Computed values

formula & case & method & remark & result \\
\hline
clean α-Al2O3(0001) & surface O atom (bonded to 3 Al, and to Al of the adsorbate; 0.1 Å below the adsorbate-free surface's top heavy atom; one of 3 alike) beside intact adsorbed AlCl3, coverage 0.73 per nm² & HSE06 ΔSCF on r²SCAN+rVV10 geometries & its lab check passed, but had no case like this & core-level O 1s binding energy (from the vacuum level of the adsorbate-free surface, calibrated to one measured line) 536.45 eV; core-level O 1s binding-energy shift (relative to the substrate's own line) 1.21 eV \\
hydroxyl-covered monoclinic HfO2(-111) with OH densities of 2.3 nm⁻² (terminal) and 2.3 nm⁻² (bridging) & surface O atom (bonded to 2 H and Hf; donating an H bond to O; 0.1 Å above the adsorbate-free surface's top heavy atom) beside intact adsorbed AlEt3, coverage 0.76 per nm² & r²SCAN ΔSCF on r²SCAN+rVV10 geometries & its lab check passed, but had no case like this; a bond of the surface opens & core-level O 1s binding energy (from the vacuum level of the adsorbate-free surface, calibrated to one measured line) 538.60 eV; core-level O 1s binding-energy shift (relative to the substrate's own line) 3.40 eV; initial-state part of the O 1s shift (relative to the substrate's own line) 1.69 eV; final-state (screening) part of the O 1s shift (relative to the substrate's own line) 1.71 eV \\
dried amorphous SiO2, with strained, exposed Si and 1.4 free OH per nm² & O atom (bonded to C, and to Si of the surface) of intact adsorbed acetylacetone (enol), coverage 0.69 per nm² & HSE06 ΔSCF on r²SCAN+rVV10 geometries & its lab check passed, but had no case like this; one small patch, and a learned potential made the glass; the surface is metastable, as it has a lower form; at best metastable, as a reacted form is lower & core-level O 1s binding energy (from the vacuum level of the adsorbate-free surface, calibrated to one measured line) 538.79 eV; core-level O 1s binding-energy shift (relative to the substrate's own line) 0.63 eV \\